Relaxed structures from a DFT study of C on Si's site at the Si core of the basal 30° Shockley partial in SiC (P63mc)

They can include metastable forms and reference structures, such as a clean host or a free molecule. Learned potentials proposed many of the starting structures, and made any amorphous part.

The defect in the dipole's cell (C449Si447, charge +1, net moment 1 μB), relaxed in r2SCAN:
896
Lattice="19.1785 -20.1684 -0.681 18.2296 20.1684 0.7312 0 0 12.3107" pbc="T T T"
C 20.734 -0.308 0.018
Si 11.871 0.263 0.047
Si 17.153 0.311 0.034
Si 20.832 -2.196 0.136
C 15.403 -0.331 0.089
C 17.265 -17.958 0.188
Si 20.833 -17.333 0.193
C 20.886 -15.443 0.247
C 20.905 -5.348 0.243
Si 19.111 -4.727 0.23
C 19.066 -2.831 0.161
C 24.483 -2.749 0.188
Si 15.497 -2.22 0.194
Si 26.28 -2.09 0.212
C 15.551 -15.435 0.284
Si 19.113 -14.809 0.258
C 19.141 -12.914 0.29
C 24.502 -12.927 0.313
Si 15.586 -12.288 0.325
Si 20.926 -12.289 0.291
C 15.593 -10.405 0.325
C 20.934 -10.397 0.302
Si 17.37 -9.772 0.302
Si 22.716 -9.761 0.323
C 17.364 -7.879 0.285
C 22.71 -7.857 0.317
Si 15.584 -7.262 0.299
Si 20.922 -7.241 0.284
C 15.566 -5.377 0.273
Si 13.785 -4.757 0.312
Si 24.496 -4.674 0.278
C 13.747 -2.864 0.276
Si 10.252 -2.319 0.337
C 13.805 -12.907 0.364
C 10.257 -10.399 0.428
C 26.289 -10.403 0.383
Si 12.037 -9.778 0.376
Si 28.072 -9.769 0.449
C 12.034 -7.897 0.357
Si 10.254 -7.288 0.418
Si 26.287 -7.213 0.391
C 10.251 -5.417 0.422
C 26.288 -5.298 0.358
C 28.068 -7.854 0.474
Si 8.48 -4.787 0.495
Si 29.889 -4.689 0.531
C 8.488 -2.908 0.535
C 31.666 -5.342 0.591
C 29.919 -2.772 0.582
Si 4.997 -2.223 0.648
Si 8.667 0.246 0.591
C 3.217 -2.846 0.663
Si 31.737 -2.186 0.678
C 5.07 -0.329 0.747
C 31.818 -0.289 0.818
Si 3.322 0.311 0.774
Si 35.411 0.321 0.831
Si 30.075 0.378 0.879
C 3.422 2.201 0.871
Si 7.05 2.786 0.936
C 8.848 2.113 0.988
C 30.203 2.246 1.024
Si 33.739 2.847 0.958
C 7.09 4.684 0.995
Si 5.303 5.337 0.963
Si 7.113 7.859 1.039
Si 28.481 2.912 1.131
Si 10.7 5.295 1.121
Si 32.019 5.375 1.068
C 10.691 7.211 1.123
C 28.475 4.775 1.156
Si 26.709 5.407 1.243
C 26.709 7.283 1.233
Si 12.473 7.852 1.205
Si 28.486 7.898 1.172
C 12.465 9.754 1.214
Si 24.927 10.396 1.228
C 24.929 12.277 1.223
Si 12.47 12.926 1.245
C 24.996 2.265 1.329
C 12.5 4.683 1.258
C 23.186 4.752 1.326
Si 16.079 5.349 1.328
Si 21.405 5.374 1.344
C 16.054 7.246 1.283
C 21.386 7.264 1.311
Si 17.829 7.876 1.304
Si 23.156 7.892 1.285
C 17.818 9.765 1.292
C 23.151 9.771 1.265
Si 14.248 10.39 1.26
Si 19.596 10.399 1.292
C 14.25 12.294 1.279
C 19.602 12.292 1.298
Si 17.826 12.915 1.306
Si 23.159 12.907 1.269
C 17.85 14.805 1.336
C 23.173 14.79 1.3
Si 16.079 15.438 1.334
Si 21.409 15.43 1.335
Si 25.138 0.394 1.432
C 14.345 2.188 1.423
C 19.713 2.216 1.43
Si 12.527 2.784 1.354
Si 17.921 2.837 1.429
Si 23.218 2.871 1.378
C 17.869 4.726 1.36
C 16.125 17.335 1.394
Si 17.918 17.963 1.413
C 23.406 -0.286 1.523
Si 19.819 0.322 1.537
C 17.992 19.859 1.491
C 18.072 -0.321 1.577
Si 14.457 0.297 1.601
C 19.927 -17.96 1.717
Si 18.165 -17.329 1.736
C 16.402 -2.846 1.733
C 21.753 -2.813 1.695
Si 18.158 -2.21 1.687
Si 23.525 -2.172 1.691
C 12.668 -0.353 1.695
C 18.213 -15.44 1.791
Si 16.447 -14.805 1.822
Si 21.792 -14.816 1.796
C 21.819 -12.916 1.827
Si 18.253 -12.29 1.834
Si 23.607 -12.294 1.849
C 18.261 -10.402 1.84
Si 20.04 -9.767 1.838
C 14.695 -7.883 1.848
C 20.033 -7.87 1.824
Si 18.25 -7.252 1.817
C 18.231 -5.364 1.781
C 23.593 -5.322 1.814
Si 16.445 -4.74 1.793
Si 21.792 -4.712 1.775
C 27.213 -2.727 1.827
Si 12.832 -2.236 1.808
C 16.47 -12.914 1.854
Si 12.922 -12.28 1.913
C 12.926 -10.404 1.907
C 23.611 -10.395 1.868
Si 14.702 -9.774 1.867
Si 25.395 -9.761 1.912
C 25.39 -7.846 1.918
Si 12.914 -7.268 1.884
Si 23.602 -7.225 1.858
C 12.897 -5.382 1.868
Si 11.115 -4.76 1.944
Si 27.194 -4.663 1.904
Si 9.365 -9.778 1.975
C 9.363 -7.903 1.962
Si 7.59 -7.278 2.022
Si 28.968 -7.224 2.03
C 7.598 -5.403 2.045
C 28.978 -5.312 2.044
C 11.07 -2.834 1.951
Si 5.838 -4.752 2.104
Si 7.665 -2.261 2.116
Si 29.035 -2.17 2.133
Si 32.577 -4.72 2.152
C 5.875 -2.858 2.162
C 32.62 -2.819 2.215
Si 2.345 -2.21 2.213
C 7.825 -0.369 2.195
Si 34.423 -2.201 2.258
C 2.413 -0.314 2.29
Si 0.661 0.318 2.312
Si 6.024 0.286 2.276
C 29.197 -0.279 2.406
C 34.497 -0.305 2.353
Si 32.738 0.333 2.383
C 6.124 2.173 2.443
Si 4.343 2.818 2.428
C 32.838 2.219 2.49
C 4.394 4.712 2.486
Si 27.615 0.541 2.614
Si 9.782 2.725 2.619
Si 31.095 2.868 2.562
C 9.793 4.644 2.624
C 31.123 4.748 2.612
Si 8.002 5.308 2.558
C 8.009 7.221 2.583
C 27.597 2.34 2.701
Si 29.366 5.401 2.687
C 29.372 7.279 2.699
Si 9.794 7.848 2.651
C 9.788 9.755 2.678
Si 11.57 10.392 2.743
Si 25.829 2.929 2.839
C 25.826 4.789 2.805
Si 13.397 5.328 2.799
Si 24.05 5.399 2.85
C 13.377 7.23 2.759
C 24.044 7.279 2.824
Si 15.155 7.866 2.81
Si 20.494 7.885 2.847
Si 25.818 7.9 2.778
C 15.144 9.76 2.805
C 20.486 9.77 2.83
C 25.816 9.772 2.759
Si 16.925 10.395 2.828
Si 22.262 10.401 2.809
C 11.57 12.302 2.769
C 16.93 12.292 2.84
C 22.268 12.288 2.81
Si 15.151 12.916 2.828
Si 20.495 12.914 2.838
C 11.61 2.134 2.896
C 22.361 2.231 2.934
C 15.194 4.713 2.868
C 20.53 4.736 2.896
Si 18.746 5.361 2.891
C 18.723 7.255 2.85
C 15.173 14.81 2.858
C 20.515 14.801 2.868
Si 18.747 15.435 2.885
C 18.79 17.33 2.941
C 26.054 -0.262 3.032
Si 22.466 0.341 3.046
C 17.044 2.205 2.977
Si 15.243 2.823 2.951
Si 20.577 2.849 2.956
C 15.411 -0.335 3.133
C 20.721 -0.31 3.09
Si 17.157 0.31 3.09
C 19.062 -2.832 3.239
Si 20.826 -2.198 3.213
C 17.263 -17.958 3.264
Si 20.834 -17.334 3.268
C 20.886 -15.443 3.324
Si 19.113 -14.81 3.335
C 15.567 -5.377 3.347
C 20.903 -5.351 3.319
Si 19.11 -4.728 3.308
C 13.748 -2.868 3.333
C 24.455 -2.787 3.268
Si 15.497 -2.224 3.259
Si 26.238 -2.149 3.298
Si 11.796 0.253 3.296
C 15.549 -15.436 3.36
C 13.804 -12.906 3.441
C 19.14 -12.914 3.368
C 24.5 -12.924 3.39
Si 15.585 -12.288 3.401
Si 20.926 -12.29 3.368
C 15.593 -10.405 3.4
C 20.933 -10.397 3.379
Si 17.37 -9.772 3.379
Si 22.716 -9.763 3.4
C 12.034 -7.896 3.434
C 17.364 -7.88 3.361
C 22.709 -7.858 3.393
Si 15.584 -7.262 3.376
Si 20.921 -7.243 3.361
C 26.285 -5.3 3.435
Si 13.786 -4.76 3.385
Si 24.482 -4.693 3.357
C 10.258 -10.396 3.505
C 26.289 -10.403 3.46
Si 12.037 -9.777 3.452
Si 28.072 -9.769 3.526
Si 10.254 -7.289 3.486
Si 26.287 -7.215 3.468
C 10.249 -5.419 3.492
C 28.069 -7.854 3.551
Si 8.477 -4.793 3.584
Si 29.893 -4.699 3.619
C 8.476 -2.919 3.645
Si 10.231 -2.318 3.598
C 31.67 -5.346 3.67
C 3.217 -2.845 3.735
C 29.929 -2.794 3.681
Si 4.998 -2.223 3.718
Si 31.742 -2.19 3.764
C 5.079 -0.328 3.79
Si 3.325 0.311 3.832
Si 8.595 0.26 3.84
C 31.836 -0.293 3.914
Si 35.411 0.321 3.907
C 3.425 2.201 3.946
Si 30.095 0.364 3.996
Si 7.036 2.801 4.021
Si 33.737 2.846 4.034
Si 5.3 5.342 4.041
C 8.813 2.137 4.085
C 30.196 2.244 4.101
C 7.082 4.694 4.074
Si 32.018 5.376 4.146
Si 7.112 7.859 4.117
C 10.221 -0.508 4.16
Si 28.475 2.934 4.236
C 28.48 4.796 4.241
Si 10.701 5.295 4.196
C 10.692 7.211 4.199
Si 28.486 7.902 4.25
C 12.505 4.687 4.33
Si 26.708 5.418 4.324
C 26.708 7.292 4.312
Si 12.474 7.851 4.282
C 12.465 9.753 4.292
C 23.15 9.775 4.344
Si 14.249 10.39 4.338
Si 24.927 10.398 4.305
C 24.93 12.279 4.3
Si 12.472 12.923 4.323
Si 23.159 12.908 4.345
C 24.993 2.259 4.399
Si 12.54 2.794 4.426
C 17.867 4.724 4.438
C 23.182 4.754 4.404
Si 16.078 5.348 4.406
Si 21.402 5.375 4.423
C 16.053 7.245 4.361
C 21.385 7.265 4.388
Si 17.828 7.876 4.382
Si 23.153 7.898 4.364
C 17.818 9.765 4.369
Si 19.596 10.399 4.37
C 14.252 12.292 4.357
C 19.602 12.292 4.377
Si 17.826 12.915 4.384
C 17.85 14.805 4.414
C 23.173 14.791 4.372
Si 16.078 15.438 4.412
Si 21.409 15.431 4.41
Si 25.09 0.372 4.528
C 14.362 2.19 4.496
C 19.71 2.214 4.51
Si 17.918 2.835 4.508
Si 23.217 2.87 4.454
C 16.125 17.335 4.47
Si 17.917 17.963 4.49
C 23.36 -0.292 4.596
Si 19.808 0.32 4.615
C 17.991 19.859 4.568
C 18.053 -0.321 4.656
Si 14.543 0.296 4.664
C 19.928 -17.961 4.794
Si 18.164 -17.331 4.813
C 16.39 -2.843 4.811
C 21.739 -2.821 4.772
Si 18.15 -2.21 4.765
Si 23.506 -2.179 4.768
C 12.853 -0.368 4.752
C 18.212 -15.441 4.869
Si 16.445 -14.806 4.9
Si 21.789 -14.812 4.874
C 16.469 -12.914 4.932
C 21.817 -12.914 4.905
Si 18.252 -12.29 4.912
Si 23.606 -12.295 4.928
C 18.26 -10.402 4.917
C 23.611 -10.396 4.946
Si 14.708 -9.778 4.945
Si 20.04 -9.768 4.916
C 14.707 -7.896 4.925
C 20.032 -7.871 4.902
Si 18.248 -7.253 4.894
Si 23.6 -7.232 4.937
C 12.93 -5.421 4.945
C 18.227 -5.364 4.858
C 23.586 -5.335 4.894
Si 16.44 -4.739 4.871
Si 21.787 -4.718 4.853
C 27.197 -2.737 4.903
Si 12.878 -2.263 4.882
Si 12.924 -12.276 4.991
C 12.929 -10.4 4.985
Si 25.395 -9.762 4.99
C 9.366 -7.895 5.041
C 25.39 -7.848 4.996
Si 12.932 -7.288 4.962
Si 11.156 -4.84 5.018
Si 27.19 -4.667 4.984
C 11.171 -3.01 5.02
Si 9.367 -9.775 5.054
Si 7.589 -7.28 5.101
Si 28.967 -7.228 5.109
C 7.59 -5.408 5.125
C 28.975 -5.319 5.125
Si 5.829 -4.758 5.183
Si 32.581 -4.723 5.232
C 5.843 -2.871 5.241
Si 7.602 -2.253 5.198
Si 29.02 -2.154 5.217
C 32.629 -2.825 5.295
Si 2.351 -2.21 5.29
Si 34.428 -2.202 5.336
C 7.614 -0.359 5.295
C 2.43 -0.314 5.367
C 34.512 -0.306 5.431
Si 0.666 0.317 5.389
Si 5.928 0.301 5.367
C 29.153 -0.262 5.498
Si 32.762 0.332 5.463
C 6.1 2.187 5.523
Si 4.332 2.83 5.508
C 32.841 2.219 5.567
Si 31.095 2.866 5.638
C 4.387 4.72 5.564
Si 8.004 5.309 5.635
Si 9.801 2.738 5.686
C 9.798 4.651 5.701
C 31.123 4.749 5.689
C 8.009 7.221 5.661
Si 9.794 7.847 5.729
C 27.587 2.372 5.776
Si 29.371 5.418 5.765
C 13.376 7.228 5.838
C 29.375 7.29 5.778
C 9.788 9.755 5.755
C 25.817 9.777 5.837
Si 11.57 10.391 5.821
C 11.57 12.301 5.847
C 10.246 -0.517 5.9
Si 25.833 2.932 5.907
C 15.193 4.712 5.949
C 25.82 4.797 5.881
Si 13.395 5.324 5.88
Si 24.048 5.403 5.927
C 18.723 7.255 5.928
C 24.042 7.284 5.901
Si 15.155 7.865 5.888
Si 20.494 7.885 5.925
Si 25.816 7.905 5.856
C 15.144 9.759 5.883
C 20.487 9.77 5.908
Si 16.925 10.394 5.906
Si 22.262 10.403 5.888
C 16.931 12.291 5.918
C 22.268 12.291 5.888
Si 15.152 12.915 5.906
Si 20.495 12.915 5.916
C 15.176 14.808 5.936
C 20.516 14.802 5.946
C 11.641 2.152 5.956
C 22.362 2.229 6.014
Si 15.24 2.821 6.032
Si 20.579 2.848 6.034
C 20.53 4.735 5.974
Si 18.747 5.361 5.969
Si 18.748 15.436 5.963
C 18.792 17.332 6.019
C 25.947 -0.288 6.055
Si 22.456 0.336 6.125
Si 27.584 0.554 6.135
C 17.042 2.205 6.06
C 15.405 -0.331 6.245
C 20.713 -0.313 6.171
Si 11.872 0.263 6.203
Si 17.156 0.31 6.19
C 17.263 -17.959 6.343
Si 20.832 -17.334 6.348
C 19.058 -2.835 6.316
C 24.434 -2.802 6.343
Si 15.498 -2.22 6.35
Si 20.821 -2.202 6.291
C 15.547 -15.437 6.439
C 20.885 -15.443 6.402
Si 19.112 -14.81 6.413
C 19.14 -12.914 6.445
Si 20.926 -12.29 6.446
C 17.365 -7.879 6.441
Si 20.92 -7.245 6.44
C 15.566 -5.377 6.428
C 20.901 -5.353 6.399
Si 19.108 -4.73 6.386
Si 24.474 -4.7 6.434
C 13.748 -2.864 6.432
Si 26.207 -2.145 6.358
C 13.803 -12.907 6.52
C 24.502 -12.927 6.468
Si 15.584 -12.289 6.48
C 15.593 -10.406 6.481
C 20.933 -10.398 6.458
C 26.289 -10.403 6.539
Si 12.037 -9.777 6.532
Si 17.37 -9.772 6.458
Si 22.715 -9.763 6.478
C 12.034 -7.896 6.513
C 22.708 -7.861 6.473
Si 15.584 -7.262 6.455
Si 26.286 -7.216 6.547
C 26.281 -5.302 6.514
Si 13.785 -4.757 6.468
Si 10.252 -2.32 6.492
C 10.259 -10.398 6.585
Si 28.072 -9.77 6.605
C 28.068 -7.854 6.63
Si 10.254 -7.288 6.574
C 10.251 -5.417 6.577
C 31.671 -5.348 6.748
Si 8.48 -4.787 6.651
Si 29.895 -4.7 6.695
C 8.488 -2.909 6.69
Si 8.667 0.246 6.746
C 3.216 -2.845 6.818
C 29.935 -2.798 6.753
Si 4.997 -2.223 6.804
Si 31.749 -2.193 6.839
C 5.07 -0.329 6.902
Si 3.321 0.311 6.93
C 31.869 -0.297 6.985
Si 35.408 0.32 6.989
C 3.422 2.201 7.026
Si 30.138 0.347 7.058
C 8.848 2.113 7.144
Si 7.05 2.786 7.092
Si 33.736 2.844 7.113
C 7.09 4.684 7.15
Si 5.303 5.337 7.118
C 30.198 2.241 7.176
Si 32.015 5.374 7.224
Si 7.113 7.859 7.195
Si 28.479 2.97 7.298
C 28.487 4.821 7.32
Si 10.7 5.295 7.277
C 10.691 7.211 7.278
Si 28.487 7.899 7.331
C 12.5 4.682 7.414
Si 26.708 5.421 7.398
C 16.054 7.246 7.439
C 26.708 7.294 7.389
Si 12.474 7.852 7.36
Si 23.153 7.897 7.442
C 12.465 9.754 7.37
C 17.818 9.765 7.447
C 23.15 9.775 7.422
Si 14.249 10.389 7.415
Si 19.597 10.399 7.448
Si 24.927 10.397 7.385
C 14.252 12.292 7.435
C 24.929 12.278 7.379
Si 12.473 12.922 7.4
Si 23.158 12.907 7.425
C 25.001 2.251 7.475
Si 12.527 2.784 7.51
Si 23.224 2.867 7.532
C 17.869 4.725 7.516
C 23.184 4.752 7.481
Si 16.079 5.349 7.484
Si 21.404 5.373 7.501
C 21.385 7.264 7.466
Si 17.829 7.876 7.46
C 19.603 12.292 7.454
Si 17.826 12.915 7.462
C 17.849 14.805 7.492
C 23.173 14.79 7.455
Si 16.078 15.438 7.491
Si 21.409 15.43 7.49
Si 25.073 0.352 7.603
C 14.346 2.188 7.579
C 19.714 2.215 7.589
Si 17.922 2.836 7.586
C 16.124 17.335 7.551
Si 17.917 17.963 7.569
C 17.99 19.859 7.647
C 18.073 -0.322 7.737
C 23.35 -0.299 7.69
Si 19.82 0.321 7.7
Si 18.158 -2.211 7.845
Si 23.502 -2.185 7.847
Si 14.459 0.297 7.757
C 19.926 -17.96 7.872
Si 18.163 -17.33 7.891
C 18.212 -15.441 7.947
C 18.231 -5.364 7.938
Si 16.445 -4.74 7.949
Si 21.785 -4.719 7.932
C 16.401 -2.847 7.89
C 21.735 -2.823 7.852
C 12.669 -0.353 7.85
Si 16.445 -14.806 7.978
Si 21.792 -14.816 7.951
C 16.47 -12.915 8.01
C 21.819 -12.916 7.983
Si 18.252 -12.29 7.989
Si 23.607 -12.294 8.005
C 18.261 -10.402 7.995
C 23.61 -10.395 8.024
Si 14.702 -9.774 8.023
Si 20.04 -9.767 7.994
C 14.696 -7.884 8.003
C 20.034 -7.871 7.981
Si 12.915 -7.268 8.04
Si 18.25 -7.253 7.973
Si 23.599 -7.232 8.017
C 12.897 -5.382 8.023
C 23.585 -5.335 7.975
C 27.205 -2.722 7.97
Si 12.833 -2.236 7.964
Si 12.921 -12.281 8.071
C 12.926 -10.404 8.063
Si 9.365 -9.779 8.132
Si 25.395 -9.762 8.068
C 9.363 -7.904 8.118
C 25.389 -7.848 8.075
Si 11.116 -4.76 8.099
Si 27.191 -4.659 8.057
C 11.071 -2.834 8.106
Si 7.59 -7.279 8.178
Si 28.967 -7.224 8.187
C 7.598 -5.403 8.2
C 28.975 -5.313 8.204
Si 5.838 -4.752 8.259
Si 32.578 -4.721 8.312
C 5.875 -2.858 8.317
Si 7.665 -2.261 8.272
Si 29.045 -2.16 8.291
C 7.825 -0.369 8.35
C 32.621 -2.821 8.38
Si 2.345 -2.21 8.368
Si 34.424 -2.202 8.419
C 2.413 -0.314 8.446
Si 6.024 0.286 8.431
C 34.502 -0.306 8.521
Si 0.66 0.318 8.468
Si 27.63 0.546 8.499
C 29.262 -0.291 8.599
Si 32.743 0.329 8.558
C 6.124 2.173 8.598
C 32.839 2.216 8.649
Si 4.342 2.818 8.583
C 4.393 4.712 8.641
Si 31.093 2.862 8.716
Si 8.002 5.308 8.713
C 8.009 7.221 8.739
Si 9.782 2.725 8.774
C 9.793 4.644 8.78
C 31.122 4.745 8.771
Si 9.794 7.848 8.807
C 9.788 9.755 8.833
C 27.618 2.358 8.86
Si 29.365 5.4 8.858
C 13.377 7.23 8.915
C 29.372 7.279 8.866
Si 25.818 7.9 8.935
C 25.817 9.772 8.916
Si 11.57 10.392 8.899
C 11.569 12.302 8.925
Si 25.855 2.922 8.979
C 15.194 4.712 9.024
C 25.829 4.789 8.954
Si 13.397 5.328 8.955
Si 18.748 5.36 9.048
Si 24.055 5.397 9.002
C 18.723 7.254 9.007
C 24.044 7.279 8.978
Si 15.155 7.866 8.966
Si 20.495 7.884 9.003
C 15.144 9.76 8.961
C 20.487 9.769 8.986
Si 16.925 10.394 8.984
Si 22.263 10.401 8.966
C 16.93 12.292 8.996
C 22.268 12.288 8.967
Si 15.151 12.916 8.983
Si 20.495 12.914 8.994
C 15.174 14.81 9.014
C 20.515 14.801 9.024
Si 18.747 15.435 9.041
C 26.068 -0.251 9.149
C 11.61 2.134 9.052
C 17.044 2.205 9.134
C 22.368 2.229 9.093
Si 15.243 2.823 9.107
Si 20.583 2.847 9.113
C 20.533 4.735 9.053
C 18.79 17.33 9.097
Si 17.158 0.31 9.249
Si 22.477 0.339 9.219
C 15.412 -0.335 9.29
C 20.728 -0.31 9.263
C 17.264 -17.958 9.421
Si 20.834 -17.334 9.424
C 19.062 -2.832 9.398
C 24.452 -2.787 9.415
Si 15.498 -2.224 9.415
Si 20.827 -2.199 9.375
Si 26.233 -2.123 9.432
C 15.55 -15.436 9.516
C 20.886 -15.443 9.48
Si 19.113 -14.809 9.49
C 19.141 -12.914 9.523
C 24.5 -12.924 9.546
Si 20.926 -12.29 9.523
C 20.933 -10.397 9.536
Si 17.37 -9.772 9.535
C 17.364 -7.88 9.517
Si 15.584 -7.263 9.532
Si 20.921 -7.243 9.52
C 15.567 -5.377 9.503
C 20.903 -5.35 9.48
Si 13.786 -4.76 9.54
Si 19.11 -4.728 9.466
Si 24.482 -4.69 9.51
C 13.748 -2.869 9.489
Si 11.795 0.253 9.451
C 13.805 -12.908 9.598
Si 15.586 -12.289 9.556
C 15.593 -10.406 9.555
C 26.289 -10.403 9.616
Si 12.037 -9.779 9.608
Si 22.716 -9.762 9.557
C 12.034 -7.897 9.59
C 22.71 -7.858 9.554
Si 10.254 -7.29 9.642
Si 26.287 -7.214 9.622
C 10.249 -5.419 9.648
C 26.284 -5.299 9.588
C 10.257 -10.398 9.663
Si 28.072 -9.77 9.682
C 28.068 -7.854 9.707
Si 8.477 -4.793 9.74
C 31.666 -5.343 9.827
Si 29.887 -4.691 9.781
C 8.476 -2.919 9.801
Si 10.231 -2.318 9.753
C 3.218 -2.845 9.89
C 29.918 -2.781 9.852
Si 4.998 -2.223 9.873
Si 31.734 -2.186 9.928
C 5.079 -0.328 9.946
Si 3.325 0.311 9.987
Si 8.595 0.26 9.995
C 31.819 -0.292 10.099
Si 35.412 0.321 10.069
C 3.425 2.201 10.101
Si 30.062 0.369 10.16
C 8.813 2.137 10.24
Si 7.036 2.801 10.177
Si 33.738 2.846 10.191
C 7.082 4.694 10.229
Si 5.3 5.342 10.196
C 10.22 -0.508 10.315
C 30.206 2.24 10.262
Si 32.019 5.374 10.301
Si 7.112 7.859 10.272
Si 28.473 2.88 10.395
C 28.474 4.76 10.42
Si 10.701 5.295 10.351
C 10.692 7.211 10.354
Si 12.474 7.851 10.438
Si 28.485 7.899 10.41
C 12.465 9.754 10.447
C 25.014 2.265 10.546
C 12.505 4.687 10.485
Si 26.712 5.401 10.478
C 16.054 7.245 10.517
C 21.387 7.263 10.544
C 26.71 7.281 10.468
Si 17.829 7.876 10.538
Si 23.157 7.892 10.52
C 17.818 9.765 10.525
C 23.152 9.771 10.501
Si 14.248 10.39 10.493
Si 19.596 10.399 10.526
Si 24.927 10.397 10.461
C 14.251 12.294 10.512
C 19.602 12.292 10.532
C 24.93 12.278 10.456
Si 12.47 12.925 10.478
Si 17.826 12.915 10.54
Si 23.159 12.908 10.501
C 23.174 14.79 10.528
Si 12.54 2.794 10.581
Si 23.232 2.867 10.607
C 17.868 4.724 10.594
C 23.189 4.75 10.558
Si 16.078 5.348 10.562
Si 21.408 5.373 10.579
C 17.85 14.805 10.57
Si 16.079 15.438 10.568
Si 21.409 15.43 10.566
C 16.126 17.334 10.629
Si 17.918 17.963 10.647
Si 25.189 0.394 10.671
C 14.361 2.19 10.651
C 19.712 2.215 10.666
Si 17.919 2.835 10.663
C 17.992 19.858 10.727
C 18.056 -0.32 10.816
C 23.432 -0.281 10.775
Si 14.542 0.296 10.82
Si 19.812 0.321 10.778
C 19.93 -17.961 10.95
C 21.756 -2.811 10.931
Si 18.152 -2.209 10.923
Si 23.531 -2.167 10.923
C 12.852 -0.368 10.907
Si 18.166 -17.33 10.969
C 18.214 -15.441 11.024
Si 21.789 -14.812 11.029
C 18.228 -5.363 11.015
Si 16.44 -4.738 11.028
Si 21.793 -4.711 11.01
C 16.392 -2.843 10.968
C 27.188 -2.732 11.046
Si 12.877 -2.263 11.037
Si 16.447 -14.805 11.055
C 16.47 -12.913 11.087
C 21.817 -12.914 11.061
Si 12.923 -12.28 11.147
Si 18.253 -12.29 11.067
Si 23.607 -12.294 11.083
C 12.927 -10.403 11.14
C 18.26 -10.402 11.073
C 23.611 -10.395 11.102
Si 14.707 -9.78 11.1
Si 20.04 -9.767 11.072
Si 25.395 -9.76 11.146
C 14.706 -7.897 11.081
C 20.032 -7.87 11.059
Si 12.931 -7.289 11.117
Si 18.248 -7.252 11.051
Si 23.603 -7.224 11.095
C 12.93 -5.421 11.1
C 23.594 -5.321 11.055
Si 27.188 -4.661 11.135
Si 9.366 -9.775 11.209
C 9.366 -7.896 11.196
C 25.391 -7.845 11.152
Si 11.156 -4.84 11.173
C 11.171 -3.01 11.176
Si 7.589 -7.28 11.257
Si 28.965 -7.226 11.264
C 7.59 -5.408 11.28
C 28.97 -5.318 11.28
Si 5.829 -4.758 11.338
Si 32.58 -4.721 11.387
C 5.843 -2.871 11.397
Si 7.602 -2.253 11.353
Si 2.352 -2.21 11.446
Si 28.97 -2.111 11.371
C 7.614 -0.359 11.45
C 32.626 -2.824 11.453
Si 34.426 -2.202 11.493
C 2.432 -0.314 11.522
Si 0.669 0.317 11.545
Si 5.928 0.302 11.522
C 34.507 -0.306 11.593
Si 32.754 0.333 11.623
C 28.944 -0.158 11.692
C 6.1 2.187 11.678
C 32.843 2.22 11.726
Si 4.332 2.83 11.663
C 4.387 4.72 11.719
Si 9.801 2.738 11.842
Si 31.101 2.868 11.792
C 31.125 4.748 11.846
Si 8.003 5.309 11.79
C 8.009 7.221 11.817
C 9.798 4.652 11.857
Si 29.368 5.402 11.923
C 29.374 7.279 11.937
Si 9.794 7.847 11.884
C 9.788 9.755 11.911
C 27.612 0.585 12.044
C 27.594 2.127 11.955
C 25.845 4.755 12.037
Si 13.395 5.325 12.035
C 13.375 7.228 11.994
Si 15.154 7.865 12.043
Si 25.82 7.898 12.011
C 15.143 9.76 12.038
C 25.818 9.772 11.992
Si 11.57 10.392 11.976
Si 22.263 10.401 12.043
C 11.568 12.302 12.002
C 22.269 12.29 12.044
C 10.246 -0.517 12.055
C 11.64 2.153 12.111
Si 25.857 2.879 12.069
C 15.192 4.712 12.104
C 20.533 4.735 12.128
Si 18.748 5.361 12.124
Si 24.062 5.383 12.081
C 18.724 7.255 12.084
C 24.051 7.269 12.056
Si 20.495 7.885 12.08
C 20.487 9.77 12.063
Si 16.925 10.394 12.061
C 16.93 12.291 12.073
Si 15.151 12.915 12.061
Si 20.495 12.915 12.071
C 15.175 14.809 12.091
C 20.517 14.802 12.101
Si 18.749 15.436 12.118
C 26.25 -0.151 12.244
C 17.041 2.205 12.215
C 22.37 2.231 12.166
Si 15.239 2.822 12.187
Si 20.583 2.848 12.188
C 18.794 17.331 12.175
Si 22.486 0.342 12.278
